DFT results

NiCo$_3$O$_8$ (space group R$\bar{3}$m) by rVV10 → average DOS within approximately ±0.4 eV of the Fermi level 0.735 states/eV per atom, spin polarization P close to the Fermi level -54.38 %, largest on-site spin moment 0.704 μB
Hg$_6$S$_5$Se (space group Cm) by PET-OMAD-S (machine-learned potential) → atomic volume 25.9 Å³ per atom
Rh$_2$ScSi(100) slab (space group I4/mmm), d$_{slab}$ = 8.2 Å by r2SCAN+SOC (remark: doubtful: it includes the strain energy of another functional's geometry) → γ$_{surf}$ 1.64 J/m^2
ZnCoTi$_2$(110) slab (space group P4/mmm), d$_{slab}$ = 4.2 Å by PBEsol → average DOS within approximately ±0.2 eV of the Fermi level 1.395 states/eV per atom